When a single rhodium adatom on one pseudomorphic layer of Rh on Cu(111) is calculated with r²SCAN+rVV10 (remark: this method missed its lab check on metal adatoms; the slab's magnetism may be an artefact; the added element's arrangement is assumed), the E_ads (vs. isolated atom, negative = bound) is -3.972 eV.
When an isolated Au adatom on H-covered Ru(0001) (1 ML H, fcc sites) is calculated with rev-vdW-DF2 (remark: the same calculation in r2SCAN+rVV10 missed its lab check on metal adatoms), the E_ads (vs. isolated atom, negative = bound) is -2.174 eV.
We ran r²SCAN+rVV10 on a single Mo adatom on one layer of pseudomorphic Ag on Mo(110) (remark: this method missed its lab check on metal adatoms; the clean slab's structure differs between functionals; the added element's arrangement is assumed) and found that its E_ads (vs. isolated atom, negative = bound) is -2.173 eV.